{"formula": "BaLaPd2P2(11-20)", "sg": "No. 164", "case": "t_film = 4.2 Å", "xc": "DFT-PBEsol", "surface formation energy [J/m²]": 1.17}
{"formula": "Ru2TaNbC3", "sg": "No. 2", "xc": "DFT (r2SCAN)", "formation enthalpy [eV/atom]": -0.20}
{"formula": "scandium oxyiodide", "case": "two-dimensional structure", "xc": "hybrid DFT (HSE06)", "calculated width of the largest electronic gap close to EF [eV]": 3.097, "calculated HOMO-LUMO energy gap ΔEHL [eV]": 3.097}
{"formula": "YAgSe2(100)", "sg": "No. 113", "case": "t_film = 9.9 Å", "xc": "DFT (r2SCAN)", "surface formation energy [J/m²]": 0.56}
{"formula": "MnFeSi", "sg": "No. 156", "case": "neutral vacancy on the silicon sublattice (VSi) (next to 5 Fe and 3 Mn), cell size N_atoms = 36", "xc": "DFT (r2SCAN)", "remark": "not the ground state; doubtful: the moment doesn't fit the electron count, so bands are partly filled on this k-mesh", "net spin magnetic moment per cell [μ_B]": 28.59, "largest local magnetic moment (spin contribution) [μ_B]": 3.219}
{"formula": "Al4Hf2NbC6", "sg": "No. 166", "case": "mercury substituting for aluminum (HgAl) (4-fold site), 1-in-16 replacement", "xc": "DFT-PBEsol", "DOS near EF (about ±0.4 eV) [states/eV per atom]": 0.212}
{"formula": "ZrPS", "sg": "C2/m", "case": "neutral Zr interstitial, 30-atom cell, from the pure elements", "xc": "DFT-PBEsol", "formation energy [eV]": 1.19}
{"formula": "Ba2CuO4", "sg": "No. 139", "case": "neutral hydrogen interstitial defect (H(i)), 35-atom cell, chemical potentials of the pure elements", "xc": "DFT (r2SCAN)", "formation energy [eV]": -1.48}
{"formula": "TiMoWO9", "sg": "No. 99", "xc": "DFT-PBEsol", "atomic volume [Å³/atom]": 14.0}
{"formula": "V4CrMn", "sg": "No. 123", "xc": "DFT (r2SCAN)", "atomic volume [Å³/atom]": 12.3}
{"formula": "IrRhZnGa", "sg": "F-43m", "xc": "hybrid DFT (HSE06)", "calculated band-gap energy [eV]": 0.00}
{"formula": "PtTe2", "sg": "P-3m1", "case": "Lu substituting for Pt, 1 in 9", "xc": "DFT-PBEsol", "unit-cell parameter a [Å]": 4.037, "lattice constant c [Å]": 5.378, "average distance from the dopant site to its 6 nearest neighbors [Å]": 2.882, "change in average atomic volume [%]": 4.100}